Simulation summary

According to DFT (r2SCAN), monoclinic Ba₈NiAu₂Zn (P2/m, No. 10) has a total DOS at the Fermi energy calculated with SOC of 0.83 per eV per atom.